Compound & Case & Functional & Remark & Result \\
\hline
CH3N(C)CCHN(CH2)CH2 adsorption on Ni-terminated δ-Ni2Si(100), axes ordered b < a < c & - & rev-vdW-DF2 & this method missed its lab check & formation energy referenced to gas-phase CH4, NH3 and H2 8.11 eV \\
O interstitial in amorphous In-Ga-Zn-O (In:Ga:Zn = 1:1:2) & at a site where it rests at charge 0 as a peroxide ion, with O bonded to Ga at 1.93 Å, In at 2.19 Å, and O bonded to In at 2.07 Å, Zn at 2.20 Å, Fermi level at the conduction band minimum, against ½O2 & HISS & a learned potential made the glass; not checked against measurements, and a related check on crystals missed; a single hole may be bound too weakly; one site in one model & formation energy in charge state -1 -0.03 eV \\
a single Ru adatom on Cu(100) with Al in a quarter of its top layer & - & transition-state theory on RPBE with r2SCAN+rVV10's prefactor & not checked against measurements; a lower route may have been missed; the added element's arrangement is assumed & per-path rate constant for hopping in the lowest-barrier direction at 25 °C 0.00023 s⁻¹; per-path rate constant for hopping in the lowest-barrier direction at 100 °C 0.41 s⁻¹; per-path rate constant for hopping in the lowest-barrier direction at 250 °C 2100 s⁻¹; per-path rate constant for hopping in the lowest-barrier direction at 400 °C 230000 s⁻¹ \\
CCHCHCHC adsorbed on Si-terminated hexagonal MoSi2(10-11) & - & optB88-vdW//rev-vdW-DF2 & the same calculation in rev-vdW-DF2 missed its lab check & formation energy (reference species: CH4(g), H2(g)) 5.60 eV \\